1. Rb2MgHgF6 (rubidium magnesium mercury fluoride) (R-3m, rhombohedral): HSE06 calculated band gap 5.09 eV
2. CuAs2O6 (P-31m, trigonal): GGA-PBEsol net magnetic moment 0.11 μB/atom